DFT results

Calculations on Ba2PbSnO6 (Fm-3m) with MACE-MPA-0 (machine-learned potential) (remark: without LO-TO splitting) yield a maximum zone-center phonon frequency (no LO-TO splitting) of 671 1/cm.